Calculated properties

orthorhombic VRh<sub>5</sub> in Amm2 / hybrid DFT (HSE06) / volume per atom 13.3 Å^3/atom
tetragonal Nb<sub>2</sub>FePd in P4/mmm, Ni substituting for Fe, doped with 25% nickel / DFT-PBEsol / density of states within about 0.4 eV of the Fermi energy 0.956 states/eV per atom
ZrSi3S8 in P-3m1 / DFT (LDA) / VRH shear modulus G 27.54 GPa / Hill Young's modulus E<sub>H</sub> 68.96 GPa / elastic stiffness c11 161.9 GPa / elastic stiffness c12 54.33 GPa / elastic stiffness c13 15.25 GPa / elastic stiffness c33 38.14 GPa
hexagonal GdPdSn in P-62m / BEEF-vdW (remark: doubtful: the average over energy may be far from the value at the Fermi level itself, and can even change the other way) / density of states within about 0.4 eV of the Fermi energy 0.842 states/eV per atom / electron spin polarization in an energy window around E<sub>F</sub> -53.70 %